Computed values

At the SCAN level, Al2Ga2PAs2Sb (P1) (remark: doubtful: it includes the strain energy of another functional's geometry) shows a Ga4PAs2Sb–Al4PAs2Sb mixing energy (I-4 endmembers as reference) of 3.732 meV atom⁻¹. According to PBE0, AlGa3PAs2Sb (P1) (remark: doubtful: it includes the strain energy of another functional's geometry) has a Ga4PAs2Sb–Al4PAs2Sb mixing energy (I-4 endmembers as reference) of 2.082 meV atom⁻¹.